crystal & space group & functional & K0 [GPa] \\
\hline
O4 Ta1 Ti1 & C2/m, No. 12 & CHGNet 0.3.0 (machine-learned potential) & 110 \\